Calculated properties

r2SCAN with HSE06 band edges run on Nb2P4O15 (P21, no. 4), S-on-O substitution, Wyckoff site 2a, (x, y, z) = (0.16, 0.21, 0.32), atomic chemical potentials minimizing the defect formation energy (remark: further charges may be stable) finished: energy of formation for net charge +1 with the electron chemical potential at the VBM = -2.04 eV, energy of formation for net charge 0 with the electron chemical potential at the VBM = 0.41 eV
r²SCAN run on La2Co2Si2C (C2/m, no. 12) (remark: With all its spins parallel, the crystal lies 16 meV per spin above this order in r2SCAN, which is far less than in the model. So its spins don't follow the model, and none of these values can be relied on) finished: paramagnetic Curie–Weiss temperature = -21 K
r²SCAN run on interface between Be3Ir and amorphous SiO2 (remark: a learned potential made the glass) finished: W_sep (unrelaxed) = 2.002 J/m^2
DD-RSH-CAM run on KCu3Te2 (C2/m), interstitial H finished: E(0/-1) - E_VBM = 0.39 eV, E_CBM - E(0/-1) = 1.44 eV
HSE06 + spin-orbit coupling run on 8H-zinc(II) sulfide (P63mc, no. 186), conduction electrons finished: Seebeck coefficient α for a doping density of 1e+18/cm³ at 600 K = -379 μV/K, Seebeck coefficient α for a doping density of 1e+19/cm³ at 600 K = -192 μV/K, Seebeck coefficient α for a doping density of 1e+20/cm³ at 600 K = -60 μV/K
r²SCAN run on Rb2IrAgH6 (P-3m1, no. 164) finished: electric field gradient (EFG) V_zz at iridium nuclei = 9.04 ×10²¹ V/m², asymmetry parameter η of the Ir EFG tensor = 0.00
HSE run on antifluorite magnesium stannide, N-on-Sn substitution finished: E(+1/0) - E_VBM = 0.05 eV, E_CBM - E(+1/0) = 0.14 eV
r2SCAN + spin-orbit coupling run on Sc5Mn2C7 (Cmmm) finished: MAE = 0.035 meV per magnetic atom
r²SCAN run on V2Ru3Ir3 (P-6m2, no. 187), 193Ir Mössbauer effect finished: Ir quadrupole splitting = -0.65 mm/s, electric field gradient (EFG) V_zz at iridium nuclei = -4.21 ×10²¹ V/m², asymmetry parameter η of the Ir EFG tensor = 0.20
r2SCAN+rVV10 with HSE06 band edges run on Bi2WO4(TeO3)2 (C2/c, no. 15), Bi on the Te site, growth conditions giving the lowest defect formation energy finished: energy of formation for net charge +2 with the electron chemical potential at the VBM = 1.45 eV
HSE run on MnRhSbO6 (C2/c, no. 15) finished: theoretical band-gap energy = 0.63 eV
r²SCAN run on AgZn2AlS4 (I-42m, no. 121) finished: hole polaron effective mass = 1.6 m_0
r2SCAN with HSE06 band edges run on magnesium niobate (MgNb2O6) (Pbcn, no. 60), W-on-Nb substitution, growth conditions giving the lowest defect formation energy (remark: further charges may be stable) finished: energy of formation for net charge +1 with the electron chemical potential at the VBM = -3.55 eV, energy of formation for net charge 0 with the electron chemical potential at the VBM = 0.59 eV, energy of formation for net charge -1 with the electron chemical potential at the VBM = 5.38 eV, energy of formation for net charge -3 with the electron chemical potential at the VBM = 14.99 eV
r2SCAN+rVV10 with HSE06 band edges run on FeSe2(101) [Pnnm]/GeTe(100) [Fm-3m] stack finished: VBO (FeSe2 relative to GeTe) = -0.67 eV, CBO (FeSe2 relative to GeTe) = 0.62 eV
r²SCAN run on imiterite Ag2HgS2 finished: electric field gradient (EFG) V_zz at mercury nuclei = -58.9 ×10²¹ V/m², asymmetry parameter η of the Hg EFG tensor = 0.05, Hg quadrupolar coupling magnitude = 551 MHz, highest-frequency Hg NQR line = 276 MHz
r2SCAN with HSE06 band edges run on SrCuAs (P63/mmc), Gd on Sr's site, in the growth that favours it most (remark: further charges may be stable) finished: E_form (E_F at midgap) = 1.06 eV
r²SCAN run on Ag2As2O7 (Fd-3m, no. 227) finished: root-mean-square displacement of Ag along one axis at 0 K = 0.036 Å, root-mean-square displacement of As along one axis at 0 K = 0.031 Å, root-mean-square displacement of O along one axis at 0 K = 0.055 Å
r2SCAN+rVV10 run on strontium monofluoride (SrF) (P4/nmm, no. 129) finished: unscreened plasma frequency = 1.31 eV, r.m.s. Fermi speed = 2.83 ×10⁵ m/s, product of resistivity and mean free path = 85.8 ×10⁻¹⁶ Ω m², smallest principal plasma frequency = 0.48 eV, maximum Drude plasma frequency = 1.56 eV, electrical resistivity times electron mean free path (ρ·λ) for transport along the best axis = 60.8 ×10⁻¹⁶ Ω m²
r2SCAN + spin-orbit coupling run on MoFeRh6 (P4/mmm, no. 123) finished: orbital moment of Fe for c-axis magnetisation = 0.060 μB, orbital magnetic moment of iron with spins along the a axis = 0.063 μB
r2SCAN + spin-orbit coupling run on CrNiRh2 (P4/mmm, no. 123) finished: orbital moment of Cr for c-axis magnetisation = -0.007 μB, orbital moment of Rh for c-axis magnetisation = 0.058 μB, orbital magnetic moment of rhodium with spins along the a axis = 0.063 μB
r2SCAN + spin-orbit coupling run on Cr4GaC2S (P-6m2, no. 187) finished: anisotropy constant K = -0.66 MJ/m³, MAE = -0.097 meV per magnetic atom
r2SCAN with HSE06 band edges run on strontium gallate (SrGa2O4) (P21/c, no. 14), vacant Ga site, 4e (0.35, 0.14, 0.57), under optimal growth conditions for forming this defect (remark: further charges may be stable) finished: energy of formation for net charge +2 with the electron chemical potential at the VBM = 2.01 eV, energy of formation for net charge +1 with the electron chemical potential at the VBM = 3.06 eV, energy of formation for net charge 0 with the electron chemical potential at the VBM = 4.66 eV, energy of formation for net charge -1 with the electron chemical potential at the VBM = 6.46 eV, energy of formation for net charge -2 with the electron chemical potential at the VBM = 9.40 eV, energy of formation for net charge -3 with the electron chemical potential at the VBM = 12.06 eV
r²SCAN run on amorphous TixHf1−xO2 (x = 0.9) on a 1L-MoS2 substrate (remark: a learned potential made the glass; this method failed its lab check) finished: insulator density = 3.774 g cm⁻³, relative permittivity of the insulating film at optical frequencies = 4.511
r2SCAN+rVV10 run on In3SbS2 (Pmn21, no. 31) finished: r.m.s. amplitude of vibration of sulfur parallel to the a axis at 298 K = 0.138 Å, root mean square displacement (RMSD) of S along the crystallographic b axis at 298 K = 0.106 Å, root-mean-square displacement of sulfur along the c axis at 298 K = 0.152 Å